1. Al2In2PAs3 (space group P3m1), +2.4% (10-10) biaxial strain: PET-MAD-S 1.6 (machine-learned potential) energy relative to the unstrained cell 11.60 meV/atom, mean in-plane stress, positive in tension 2.993 GPa
2. argutite (GeO2), -1.5% (110) biaxial strain: PBEsol energy relative to the unstrained cell 8.972 meV/atom, mean in-plane stress, positive in tension -10.50 GPa
3. rock-salt CaO, +2% (110) biaxial strain: PET-OMat-S+D3(BJ) (machine-learned potential) energy relative to the unstrained cell 7.950 meV/atom, mean in-plane stress, positive in tension 4.560 GPa
4. In-Au-Ni-Sn compound InAuNiSn (space group P3m1), under biaxial strain of +1.5% in the (11-20) plane, other dimensions fixed: optB88-vdW (remark: doubtful) energy relative to the unstrained cell 5.399 meV/atom